* cubic WV2 in No. 227: r²SCAN bulk elastic modulus 248 GPa
* cubic Ca3NSb in No. 221, -2% biaxial strain in the (111) plane: GGA-PBEsol (remark: doubtful: the gap is so narrow that the bands may be inverted) hole effective mass (harmonic mean over directions) 0.117 m_e